At the DFT (PBEsol) level, aluminum scandium nitride (Al2ScN3) in P3m1, No. 156 (+3% uniaxial strain parallel to [1-100]) shows a volume of 11.8 Å³/atom.